When monoclinic (P21/c) HfO2 with uncompensated vacancies on 3.12% of the O sites (clamped to the polar phase's (001) plane at 0% biaxial strain, in its own lowest orientation, Hf32O62 cell) is calculated with LDA (remark: not checked against measurements), the pseudocubic short-axis length is 4.974 angstrom, the second-longest pseudocubic lattice parameter is 5.182 angstrom and the pseudocubic long-axis length is 5.192 angstrom.
When polar orthorhombic (Pca21) ZrO2 with Al on 6.25% of the cation sites and compensating vacancies on 1.56% of the O sites (clamped to the polar phase's (111) plane at +2% biaxial strain, in its own lowest orientation, one quasi-random Zr30Al2O63 cell) is calculated with r²SCAN+rVV10 (remark: not checked against measurements; the best-oriented polar phase is strongly distorted), the pseudocubic short-axis length is 5.076 angstrom, the second-longest pseudocubic lattice parameter is 5.087 angstrom and the pseudocubic long-axis length is 5.304 angstrom.
We ran GGA-PBEsol on ZrO<sub>2</sub> (polar orthorhombic Pca2₁) doped with Gd on 6.25% of the cation sublattice and charge-balanced by vacancies on 1.56% of O sites (clamped to the polar phase's (111) plane at 0% biaxial strain, in its own lowest orientation, one quasi-random Zr30Gd2O63 cell) (remark: not checked against measurements) and found that its pseudocubic short-axis length is 5.084 angstrom, its second-longest pseudocubic lattice parameter is 5.116 angstrom and its pseudocubic long-axis length is 5.260 angstrom.
When monoclinic P21/c HfO<sub>2</sub> co-doped with La (6.25%) and Nb (6.25%) on the cation sublattice (clamped to the polar phase's (001) plane at 0% biaxial strain, in its own lowest orientation, one quasi-random Hf28La2Nb2O64 cell) is calculated with LDA (remark: not checked against measurements), the pseudocubic short-axis length is 5.017 angstrom, the second-longest pseudocubic lattice parameter is 5.203 angstrom and the pseudocubic long-axis length is 5.226 angstrom.
We ran r²SCAN+rVV10 on monoclinic ZrO<sub>2</sub>, space group P21/c, with Ce substituted on 6.25% of the cation sublattice (clamped to the polar phase's (001) plane at +2% biaxial strain, in its own lowest orientation, one quasi-random Zr30Ce2O64 cell) (remark: not checked against measurements) and found that its pseudocubic short-axis length is 5.181 angstrom, its second-longest pseudocubic lattice parameter is 5.189 angstrom and its pseudocubic long-axis length is 5.394 angstrom.
We ran r²SCAN on antipolar orthorhombic (Pbca) Hf0.5Zr0.5O2 with Y on 12.5% of the cation sites, Ce on 6.25% of the cation sites and compensating vacancies on 3.12% of the O sites (stress-free, one quasi-random Hf13Zr13Y4Ce2O62 cell) and found that its pseudocubic short-axis length is 5.111 angstrom, its second-longest pseudocubic lattice parameter is 5.159 angstrom and its pseudocubic long-axis length is 5.281 angstrom.
When layer-doped t-ZrO<sub>2</sub> (P42/nmc, Ge cation fraction 12.5%, adjacent cation planes parallel to the polar phase's bc plane filled in succession) (stress-free, Zr28Ge4O64 cell) is calculated with r²SCAN (remark: not checked against measurements), the pseudocubic short-axis length is 5.085 angstrom, the second-longest pseudocubic lattice parameter is 5.091 angstrom and the pseudocubic long-axis length is 5.192 angstrom.
When tetragonal (P42/nmc) ZrO2 with Ti on 6.25% of the cation sites (stress-free, one quasi-random Zr30Ti2O64 cell) is calculated with r²SCAN (remark: not checked against measurements), the pseudocubic short-axis length is 5.082 angstrom, the second-longest pseudocubic lattice parameter is 5.083 angstrom and the pseudocubic long-axis length is 5.236 angstrom.
We ran GGA-PBEsol on Yb-doped orthorhombic Pbcn HfO<sub>2</sub> with 6.25% of cation sites doped and charge-compensating O vacancies on 1.56% of O sites (stress-free, one quasi-random Hf30Yb2O63 cell) (remark: not checked against measurements) and found that its pseudocubic short-axis length is 4.958 angstrom, its second-longest pseudocubic lattice parameter is 5.190 angstrom and its pseudocubic long-axis length is 5.644 angstrom.
When ZrO<sub>2</sub> in the antipolar Pbca structure, dual-substituted on the cation sublattice with 6.25% Y and 6.25% Nb (clamped to the polar phase's (001) plane at -2% biaxial strain, in its own lowest orientation, one quasi-random Zr28Y2Nb2O64 cell) is calculated with r²SCAN+rVV10 (remark: not checked against measurements), the pseudocubic short-axis length is 4.968 angstrom, the second-longest pseudocubic lattice parameter is 5.170 angstrom and the pseudocubic long-axis length is 5.267 angstrom.
We ran r²SCAN on monoclinic (P21/c) HfO2 with Ni on 9.38% of the cation sites and compensating vacancies on 4.69% of the O sites (stress-free, one quasi-random Hf29Ni3O61 cell) (remark: not checked against measurements) and found that its pseudocubic short-axis length is 5.124 angstrom, its second-longest pseudocubic lattice parameter is 5.142 angstrom and its pseudocubic long-axis length is 5.295 angstrom.
We ran GGA-PBEsol on Ce-substituted Hf<sub>0.5</sub>Zr<sub>0.5</sub>O<sub>2</sub> with the tetragonal P42/nmc structure and an Ce cation fraction of 6.25% (clamped to the polar phase's (111) plane at -2% biaxial strain, in its own lowest orientation, one quasi-random Hf15Zr15Ce2O64 cell) (remark: not checked against measurements; the tetragonal cell is distorted, and is tetragonal only on average) and found that its pseudocubic short-axis length is 5.131 angstrom, its second-longest pseudocubic lattice parameter is 5.139 angstrom and its pseudocubic long-axis length is 5.287 angstrom.
We ran GGA-PBEsol on the antipolar Pbca phase of Hf<sub>0.5</sub>Zr<sub>0.5</sub>O<sub>2</sub> with 12.5% Ce substitution on the cation sublattice (stress-free, one quasi-random Hf14Zr14Ce4O64 cell) and found that its pseudocubic short-axis length is 5.067 angstrom, its second-longest pseudocubic lattice parameter is 5.113 angstrom and its pseudocubic long-axis length is 5.266 angstrom.
When HfO<sub>2</sub> + 3.12 at.% Be (cation basis), orthorhombic Pbca, antipolar, with 1.56% of O sites empty to balance the dopant charge (stress-free, one quasi-random Hf31BeO63 cell) is calculated with r²SCAN+rVV10 (remark: not checked against measurements), the pseudocubic short-axis length is 5.006 angstrom, the second-longest pseudocubic lattice parameter is 5.033 angstrom and the pseudocubic long-axis length is 5.214 angstrom.
We ran r²SCAN on non-polar orthorhombic (Pbcn) Hf0.5Zr0.5O2 with Ta on 6.25% of the cation sites and N on 3.12% of the anion sites (stress-free, one quasi-random Hf15Zr15Ta2O62N2 cell) (remark: not checked against measurements) and found that its pseudocubic short-axis length is 4.937 angstrom, its second-longest pseudocubic lattice parameter is 5.217 angstrom and its pseudocubic long-axis length is 5.731 angstrom.
When t-ZrO<sub>2</sub>:Cr (P42/nmc) with 12.5% Cr on the cation sublattice and 3.12% charge-compensating V_O on the O sublattice (stress-free, one quasi-random Zr28Cr4O62 cell) is calculated with r²SCAN (remark: not checked against measurements; the tetragonal cell is distorted, and is tetragonal only on average), the pseudocubic short-axis length is 5.070 angstrom, the second-longest pseudocubic lattice parameter is 5.107 angstrom and the pseudocubic long-axis length is 5.145 angstrom.